Simulation summary

RPA on RPBE's orbitals, for r2SCAN+rVV10's lowest face gives Ruddlesden-Popper Sr2TiO4 (I4/mmm) a surface energy γ (RPA) of 0.79 J/m².

RPA on RPBE's orbitals, for r2SCAN's lowest face predicts that intermetallic Ni₂CuIn (I4/mmm, No. 139) has a surface energy γ (RPA) of 1.62 J/m².

RPA on RPBE's orbitals, for r2SCAN's lowest face gives rock-salt ScS a surface energy γ (RPA) of 0.77 J/m².

RPA on RPBE's orbitals, for r2SCAN+rVV10's lowest face predicts that WC-type HfS (P6̄m2, No. 187) has a surface energy γ (RPA) of 1.89 J/m².

RPA on RPBE's orbitals, for r2SCAN's lowest face gives NbMo (Cmmm) a surface energy γ (RPA) of 2.95 J/m².

RPA on RPBE's orbitals, for r2SCAN's lowest face gives Nb (Im3̄m, No. 229) a surface energy γ (RPA) of 2.49 J/m².

RPA on RPBE's orbitals, for r2SCAN's lowest face gives Y₂PS (R3̄m, No. 166) a surface energy γ (RPA) of 0.93 J/m².

RPA on RPBE's orbitals, for r2SCAN+rVV10's lowest face predicts that zinc-blende BePo has a surface energy γ (RPA) of 0.50 J/m².

RPA on RPBE's orbitals, for r2SCAN+rVV10's lowest face predicts that calcium zirconium nickel arsenide (CaZrNi₂As₂) (P3̄m1, No. 164) has a surface energy γ (RPA) of 1.37 J/m².

RPA on RPBE's orbitals, for r2SCAN's lowest face predicts that C11b TaNi₂ has a surface energy γ (RPA) of 2.56 J/m².

RPA on RPBE's orbitals, for r2SCAN's lowest face gives ruthenium silicide (Ru₃Si) (P4/mmm, No. 123) a surface energy γ (RPA) of 2.51 J/m².

RPA on RPBE's orbitals, for r2SCAN+rVV10's lowest face predicts that Ti3AlC (Pm-3m) has a surface energy γ (RPA) of 2.18 J/m².

RPA on RPBE's orbitals, for r2SCAN's lowest face gives ZrZnAl2 (P4/mmm) a surface energy γ (RPA) of 1.79 J/m².

RPA on RPBE's orbitals, for r2SCAN's lowest face gives intermetallic PrAg₂Al₃ (P6/mmm, No. 191) a surface energy γ (RPA) of 1.33 J/m².

RPA on RPBE's orbitals, for r2SCAN's lowest face gives CsCl-type ScAg a surface energy γ (RPA) of 1.42 J/m².

RPA on RPBE's orbitals, for r2SCAN+rVV10's lowest face gives In4As3P (Pmm2) a surface energy γ (RPA) of 0.70 J/m².

RPA on RPBE's orbitals, for r2SCAN's lowest face gives B1 ThAs a surface energy γ (RPA) of 1.03 J/m².

RPA on RPBE's orbitals, for r2SCAN+rVV10's lowest face predicts that ThSbSe (P4/nmm, No. 129) has a surface energy γ (RPA) of 0.74 J/m².

RPA on RPBE's orbitals, for r2SCAN+rVV10's lowest face predicts that intermetallic TiCuGa₂ (P4/mmm, No. 123) has a surface energy γ (RPA) of 1.84 J/m².

RPA on RPBE's orbitals, for r2SCAN's lowest face predicts that zirconium gold antimonide (Zr₂AuSb₃) (P4̄m2, No. 115) has a surface energy γ (RPA) of 0.94 J/m².

RPA on RPBE's orbitals, for r2SCAN+rVV10's lowest face predicts that CsCl-type RuSi (Pm-3m) has a surface energy γ (RPA) of 1.99 J/m².

RPA on RPBE's orbitals, for r2SCAN's lowest face predicts that intermetallic HfNi₂ (I4/mmm, No. 139) has a surface energy γ (RPA) of 1.94 J/m².